monoclinic Pd₅Ag₂ intermetallic (space group C2/c), (001) facet, 7.1 Å thick layer
functional: HSE06
calculated band gap: 0.0 eV

B11 TiAg (space group P4/nmm), Cd-on-Ti substitution, substitution level 1/16
functional: r2SCAN
lattice constant a: 2.891 Å
lattice constant c: 8.247 Å
mean distance from the doped site to its 12 nearest neighbours: 2.897 Å
change in volume per atom: 0.598 %

In4Sn5 (space group I4/mmm), neutral Sn vacancy (next to 8 In and 4 Sn), 27-atom cell
functional: r²SCAN+rVV10
density of states within about 0.4 eV of the Fermi level: 0.457 states/eV per atom

spinel ZnGa₂O₄, Hf-on-Zn substitution, substitution level 1/8
functional: DD-r²SCANH
calculated widest gap near the Fermi level: 4.192 eV
calculated gap between filled and empty levels: 0.000 eV

triclinic Cd₃STe₂ (space group P1), As-on-Te substitution (site 1 of 4), substitution level 1/8
functional: r²SCAN+SOC
remark: doubtful: it includes the strain energy of another functional's geometry
substitution energy: 1.4 eV

rhombohedral hafnium arsenide HfAs (space group R3m), neutral interstitial C atom, 28-site supercell
functional: r²SCAN+SOC
density of states within about 0.4 eV of the Fermi level: 0.269 states/eV per atom

trigonal titanium palladium telluride TiPdTe₄ (space group P3̄m1), Pt-on-Pd substitution, substitution level 1/4
functional: PBEsol+DMFT
largest lasting moment of a d shell in the paramagnet: 0.249 μB
largest instantaneous moment of a d shell: 1.565 μB

hexagonal Mg₂RuIn intermetallic (space group P6₃/mmc), Cd-on-In substitution, substitution level 1/8
functional: HSE06
substitution energy: 0.7 eV